With r2SCAN, we obtain for carbon in an interstitial position in monoclinic HfO2 (space group P21/c, #14) (spin magnetic moments of 0 and 1 μB in charge states +4 and +3, respectively, metastable in charge state +4) (remark: one charge is never the lowest (negative U); such energies were too low in their lab check) a vertical optical emission energy, conduction band to defect, charge +4 before capture of 0.97 eV.